Computed values

glassy iron-boron-carbon (56 at.% Fe, 34 at.% B and 10 at.% C) by DFT-r2SCAN (remark: a learned potential made the glass) -> material density 6.764 g cm⁻³, average CN 10.9, average bond length d_avg 2.300 Å, energy of formation from the elements 0.107 eV/atom
glassy In14.7Ga11.5Sn7.5Zn6O60.3 by r²SCAN+rVV10 (remark: a learned potential made the glass) -> material density 6.191 g cm⁻³, elastic modulus 109 GPa, mean coordination of the cations 5.10, average bond length d_avg 2.048 Å, energy of formation from the elements -1.81 eV/atom
glassy Si28.8Mg4.2Al2.1O64.9 by r²SCAN+rVV10 (remark: a learned potential made the glass) -> material density 2.331 g cm⁻³, elastic modulus 73.9 GPa, mean coordination of the cations 4.06, average bond length d_avg 1.683 Å, energy of formation from the elements -2.96 eV/atom
glassy Sn11.9In11.1Zn9.5Ga7.1O60.5 by r²SCAN+rVV10 (remark: a learned potential made the glass) -> material density 6.282 g cm⁻³, elastic modulus 111 GPa, mean coordination of the cations 5.23, average bond length d_avg 2.053 Å, energy of formation from the elements -1.77 eV/atom